Computed values

- bare Ru(0001), reaction Hf(MeCp)2Me(OMe) → Hf(MeCp)2(OMe)* + Me* (Hf(MeCp)2Me(OMe) = methoxo(methyl)bis(methylcyclopentadienyl)hafnium) at a full inhibitor layer of bis(dimethylamino)dimethylsilane (bound by SiMe2(NMe2)2 → SiC6H17N2* + ½ H2; 1.9 per nm²), 1.57 nm² cell, gas at 10 Pa: transition-state theory on optB88-vdW//r2SCAN+rVV10 (remark: not checked against measurements; an unconfirmed saddle; the inhibitors move aside, over an unknown barrier; with estimated vibrations) log k (base 10, k in s⁻¹) for the surface reaction from the adsorbed state at 250 °C -5.5
- methylated amorphous SiO2 as a model for SiOCH, with 2.8 Si–CH3 nm⁻² and 1.4 OH nm⁻², reaction O-[C3H9Si]* + Ru(EtCp)2 → O-Ru(EtCp)* + [C3H9Si]EtCp (Ru(EtCp)2 = bis(ethylcyclopentadienyl)ruthenium) at a full inhibitor layer of (dimethylamino)trimethylsilane (bound by SiMe3(NMe2) + H* → SiC3H9* + C2H7N; 0.7 per nm²), lateral cell area 1.45 nm², under 10 Pa of gas: transition-state theory on optB88-vdW//r2SCAN+rVV10 (remark: not checked against measurements; a higher saddle may lie on the way; from a constrained structure, not a true saddle; one patch of a glass that a learned potential made; the slab may have a lower form; with estimated vibrations) log k (base 10, k in s⁻¹) for the surface reaction from the adsorbed state at 250 °C -22.0